Calculated properties

Calculations on a surface Rh atom (bonded to H and 9 Rh, and to C of the adsorbate; 0.1 Å above the adsorbate-free surface's top heavy atom) beside reacted AlMe2Cl (split into CH3AlCl (on Rh) and CH3 (on Rh)) on clean (111) surface of rhodium (adsorption density 1.01 nm⁻²) with RPBE ΔSCF on r2SCAN+rVV10 geometries (remark: its lab check passed, but had no case like this; other products may be lower) yield an EB(Rh 3d5/2) (EF = 0, calibrated to one experimental line) of 307.06 eV and a binding energy offset of the rhodium 3d5/2 photoemission peak from the substrate's own peak of -0.16 eV.